Simulation summary

formula & system & theory & remark & result \\
\hline
the aqueous cleavage of the Si-N bond of Si(NH2)2-NH in the ring Si(NH2)2NH(SiH2NH)2 (a cluster model of silicon nitride) by water & 3 further explicit waters, in pure water, associative path & LC-ωPBE-D3(BJ)/SMD//B3LYP-D4 & this method missed its lab check; the change with temperature is unreliable; ωB97M-V's Si-N barriers are far below those from measured etch rates & base-10 logarithm of the per-bond Eyring rate (s⁻¹) in neat water at 80 °C 0.3; base-10 logarithm of the per-bond Eyring rate (s⁻¹) in neat water at 160 °C 1.0 \\
Hf–O bond scission in Hf(OH)₃-OHf(OH)₃, a molecular model of HfO₂, via acidic hydrolysis with H₃O⁺ in water & 3 further explicit waters, etchant at 1 mol/L, hydrolysis & LC-ωPBE-D3(BJ)/SMD//B3LYP-D4 & this method missed its lab check; the change with temperature is unreliable; the metal has fewer neighbors than in many solids, so may react far more easily than its film; the metal may hold too few waters; ωB97M-V's barriers on metals are below measured ones; forms with a further bridge, which can be much lower, were left out & log10 of the Eyring rate constant per bond (s⁻¹) at 80 °C and 1 M etchant 2.6; log10 of the Eyring rate constant per bond (s⁻¹) at 160 °C and 1 M etchant 4.2 \\
the aqueous cleavage of the Si-N bond of SiF3-NH2 (a cluster model of silicon nitride) by acid hydrolysis with H3O⁺ & 3 further explicit waters, etchant at 1 mol/L, associative path & DLPNO-CCSD(T)/CBS//B3LYP-D4 plus ωB97M-V/SMD solvation & this method missed its lab check; the change with temperature is unreliable; probably too high, as the hydronium must stay beside the bond; ωB97M-V's Si-N barriers are far below those from measured etch rates & log10 of the Eyring rate constant per bond (s⁻¹) at 80 °C and 1 M etchant 2.0; log10 of the Eyring rate constant per bond (s⁻¹) at 160 °C and 1 M etchant 2.1 \\
aqueous oxidation of the Si-Si bond of SiH-Si at a corner of a ten-atom cage cut from silicon and capped with H, as on a (111) face (a cluster model of silicon) by HO2⁻ & 3 further explicit waters, etchant at 1 mol/L, multistep oxidation & r²SCAN-D4/SMD//B3LYP-D4 & this method missed its lab check; the change with temperature is unreliable & log10 of the Eyring rate constant per bond (s⁻¹) at 80 °C and 1 M etchant 6.4 \\
the aqueous cleavage of the Si-Si bond of SiF-Si at a corner of a ten-atom cage cut from silicon and capped with H, as on a (111) face (a cluster model of silicon) by OH⁻ & 3 further explicit waters, etchant at 1 mol/L, associative path & r²SCAN-D4/SMD//B3LYP-D4 & this method missed its lab check; the change with temperature is unreliable & log10 of the Eyring rate constant per bond (s⁻¹) at 80 °C and 1 M etchant 4.5 \\
aqueous cleavage of the In-O bond of In(OH)2(H2O)-OZn(OH)(H2O)2 (a cluster model of an oxide of In, Ga, Zn or Sn, such as IGZO or ITO) by acid hydrolysis with H3O⁺ & 3 further explicit waters, etchant at 1 mol/L, hydrolysis & LC-ωPBE-D3(BJ)/SMD//B3LYP-D4 & this method missed its lab check; the change with temperature is unreliable; the metal has fewer neighbors than in many solids, so may react far more easily than its film; the metal may hold too few waters; ωB97M-V's barriers on metals are below measured ones; forms with a further bridge, which can be much lower, were left out & log10 of the Eyring rate constant per bond (s⁻¹) at 80 °C and 1 M etchant 5.4; log10 of the Eyring rate constant per bond (s⁻¹) at 160 °C and 1 M etchant 6.6 \\
NH₄⁺-assisted Si–O cleavage by aqueous HF₂⁻ in the Si(OH)₂F-OSi(OH)₃ model of SiO₂ & 3 further explicit waters, etchant at 1 mol/L, its parts already together, associative path & PBE0-D3(BJ)/SMD//B3LYP-D4 & this method missed its lab check; the change with temperature is unreliable & log10 of the Eyring rate constant per bond (s⁻¹) at 80 °C and 1 M preassociated etchant 4.6 \\
W–O bond cleavage in WO₂(OH)-OWO₂OH (WO₃ cluster model) by acetic acid in aqueous solution & 3 further explicit waters, etchant at 1 mol/L, a path on which the metal first binds the new group & r²SCAN-D4/SMD//B3LYP-D4 & this method missed its lab check; the change with temperature is unreliable; rough, as its top isn't a saddle; the metal has fewer neighbors than in many solids, so may react far more easily than its film; the metal may hold too few waters; ωB97M-V's barriers on metals are below measured ones; forms with a further bridge, which can be much lower, were left out & log10 of the Eyring rate constant per bond (s⁻¹) at 80 °C and 1 M etchant 5.5 \\
hydrolysis of the Ga–As bond in the GaAs cluster model Ga(OH)₂(H₂O)-AsH₂ by H2O in aqueous solution & 6 further explicit waters, in pure water, hydrolysis & PBE0-D3(BJ)/SMD//B3LYP-D4 & this method missed its lab check; the change with temperature is unreliable; the metal has fewer neighbors than in many solids, so may react far more easily than its film; the metal may hold too few waters; ωB97M-V's barriers on metals are below measured ones & base-10 logarithm of the per-bond Eyring rate (s⁻¹) in neat water at 80 °C 2.5; base-10 logarithm of the per-bond Eyring rate (s⁻¹) in neat water at 160 °C 3.2 \\
the aqueous cleavage of the Ge-Si bond of GeH(SiH3)(OH)-SiH3 (a cluster model of SiGe) by HF & 3 further explicit waters, etchant at 1 mol/L, associative path & PBE0-D3(BJ)/SMD//B3LYP-D4 & this method missed its lab check; the change with temperature is unreliable; ωB97M-V's barriers for Ge and SiGe are far above those from measured etch rates & log10 of the Eyring rate constant per bond (s⁻¹) at 80 °C and 1 M etchant -11.4 \\
aqueous Sn-O scission with F⁻ as the etching species (Sn(OH)₃-OSn(OH)₃ cluster for SnO₂) & 3 further explicit waters, etchant at 1 mol/L, a path on which the metal first binds the new group & PBE0-D3(BJ)/SMD//B3LYP-D4 & this method missed its lab check; the change with temperature is unreliable; another path, with a much lower barrier, may be taken instead; the metal has fewer neighbors than in many solids, so may react far more easily than its film; the metal may hold too few waters; ωB97M-V's barriers on metals are below measured ones; forms with a further bridge, which can be much lower, were left out & log10 of the Eyring rate constant per bond (s⁻¹) at 80 °C and 1 M etchant 7.6 \\
reaction of HF₂⁻ with Ge(OSiH₃)₃-SiH₃ in water, breaking the Ge–Si bond (cluster model of native-oxide-covered SiGe) & 3 further explicit waters, etchant at 1 mol/L, associative path & PBE0-D3(BJ)/SMD//B3LYP-D4 & this method missed its lab check; the change with temperature is unreliable; B3LYP-D4 and ωB97M-V disagree, so the saddle may be misplaced; ωB97M-V's barriers for Ge and SiGe are far above those from measured etch rates & log10 of the Eyring rate constant per bond (s⁻¹) at 80 °C and 1 M etchant -14.2 \\
the aqueous oxidation of the Si-Si bond of SiH-Si at a corner of a ten-atom cage cut from silicon and capped with H, as on a (111) face (a cluster model of silicon) by peracetic acid & 3 further explicit waters, etchant at 1 mol/L, one-step oxidation & ωB97M-V/C-PCM//B3LYP-D4 & this method missed its lab check; the change with temperature is unreliable & log10 of the Eyring rate constant per bond (s⁻¹) at 80 °C and 1 M etchant -9.3 \\
aqueous Ge(OH)₃-OGeH₃ + H₃PO₄ reaction (Ge–O cleavage, GeO₂ cluster model) & 3 further explicit waters, etchant at 1 mol/L, associative path & LC-ωPBE-D3(BJ)/SMD//B3LYP-D4 & this method missed its lab check; the change with temperature is unreliable & log10 of the Eyring rate constant per bond (s⁻¹) at 80 °C and 1 M etchant 5.0; log10 of the Eyring rate constant per bond (s⁻¹) at 160 °C and 1 M etchant 4.3 \\
OH⁻ attack on a WO₂(OH)-OWO₂OH cluster representing WO₃ with W–O bond rupture in aqueous medium & 6 further explicit waters, etchant at 1 mol/L, hydrolysis & ωB97M-V/C-PCM//B3LYP-D4 & this method missed its lab check; the change with temperature is unreliable; the metal has fewer neighbors than in many solids, so may react far more easily than its film; the metal may hold too few waters; ωB97M-V's barriers on metals are below measured ones; forms with a further bridge, which can be much lower, were left out & log10 of the Eyring rate constant per bond (s⁻¹) at 80 °C and 1 M etchant 10.7 \\
hydrolysis of the Ga–P bond in the GaP cluster model Ga(OH)₂(H₂O)-PH₂ by H2O in aqueous solution & 1 further explicit water, in pure water, hydrolysis & PBE0-D3(BJ)/SMD//B3LYP-D4 & this method missed its lab check; the change with temperature is unreliable; the metal has fewer neighbors than in many solids, so may react far more easily than its film; the metal may hold too few waters; ωB97M-V's barriers on metals are below measured ones & base-10 logarithm of the per-bond Eyring rate (s⁻¹) in neat water at 80 °C 3.5; base-10 logarithm of the per-bond Eyring rate (s⁻¹) in neat water at 160 °C 3.8 \\
the aqueous cleavage of the Si-H bond of SiHF2-H by F⁻ & 3 further explicit waters, etchant at 1 mol/L, associative path & r²SCAN-D4/SMD//B3LYP-D4 & this method missed its lab check; the change with temperature is unreliable & log10 of the Eyring rate constant per bond (s⁻¹) at 80 °C and 1 M etchant 1.9 \\
Sc–O bond scission in ScF₂(H₂O)-OSc(OH)₂(H₂O), a molecular model of Sc₂O₃, via acidic hydrolysis with H₃O⁺ in water & 3 further explicit waters, etchant at 1 mol/L, hydrolysis & LC-ωPBE-D3(BJ)/SMD//B3LYP-D4 & this method missed its lab check; the change with temperature is unreliable; the metal has fewer neighbors than in many solids, so may react far more easily than its film; the metal may hold too few waters; ωB97M-V's barriers on metals are below measured ones; forms with a further bridge, which can be much lower, were left out & log10 of the Eyring rate constant per bond (s⁻¹) at 80 °C and 1 M etchant 4.9; log10 of the Eyring rate constant per bond (s⁻¹) at 160 °C and 1 M etchant 6.1 \\
aqueous Si-Ge scission with F⁻ as the etching species (Si(GeH₃)₂F-GeH₃ cluster for SiGe) & 3 further explicit waters, etchant at 1 mol/L, associative path & ωB97M-V/C-PCM//B3LYP-D4 & this method missed its lab check; the change with temperature is unreliable; ωB97M-V's barriers for Ge and SiGe are far above those from measured etch rates & log10 of the Eyring rate constant per bond (s⁻¹) at 80 °C and 1 M etchant 5.3 \\
Si–N bond-breaking reaction between NH₃ and Si(NH₂)₃-N(SiH₃)₂ (silicon nitride in the cluster approximation) under aqueous conditions & 3 further explicit waters, etchant at 1 mol/L, associative path & ωB97M-V/C-PCM//B3LYP-D4 & this method missed its lab check; the change with temperature is unreliable; ωB97M-V's Si-N barriers are far below those from measured etch rates & log10 of the Eyring rate constant per bond (s⁻¹) at 80 °C and 1 M etchant -8.4 \\
the aqueous cleavage of the Si-N bond of Si(NH2)2(OH)-NH2 (a cluster model of silicon nitride) by water & 3 further explicit waters, in pure water, associative path & r²SCAN-D4/SMD//B3LYP-D4 & this method missed its lab check; the change with temperature is unreliable; ωB97M-V's Si-N barriers are far below those from measured etch rates & base-10 logarithm of the per-bond Eyring rate (s⁻¹) in neat water at 80 °C 5.7; base-10 logarithm of the per-bond Eyring rate (s⁻¹) in neat water at 160 °C 5.4 \\
OH⁻ attack on an Al(OH)₂(H₂O)-SbH₂ cluster representing AlSb with Al–Sb bond rupture in aqueous medium & 3 further explicit waters, etchant at 1 mol/L, hydrolysis & r²SCAN-D4/SMD//B3LYP-D4 & this method missed its lab check; the change with temperature is unreliable; the metal has fewer neighbors than in many solids, so may react far more easily than its film; the metal may hold too few waters; ωB97M-V's barriers on metals are below measured ones & log10 of the Eyring rate constant per bond (s⁻¹) at 80 °C and 1 M etchant 12.0 \\
aqueous cleavage of the Si-O bond of Si(OPO(OH)2)(OSiH3)2-OSiH3 (a cluster model of SiO2) by water & 3 further explicit waters, in pure water, associative path & r²SCAN-D4/SMD//B3LYP-D4 & this method missed its lab check; the change with temperature is unreliable & base-10 logarithm of the per-bond Eyring rate (s⁻¹) in neat water at 80 °C 2.4; base-10 logarithm of the per-bond Eyring rate (s⁻¹) in neat water at 160 °C 4.1 \\
aqueous cleavage of the Si-O bond of Si(OH)3-OAl(OH)3⁻ (a cluster model of a silicate of Al) by F⁻ & 3 further explicit waters, etchant at 1 mol/L, associative path & PBE0-D3(BJ)/SMD//B3LYP-D4 & this method missed its lab check; the change with temperature is unreliable; continuum solvation is poor at so high a charge; the metal has fewer neighbors than in many solids, so may react far more easily than its film; the metal may hold too few waters; forms with a further bridge, which can be much lower, were left out & log10 of the Eyring rate constant per bond (s⁻¹) at 80 °C and 1 M etchant -3.6 \\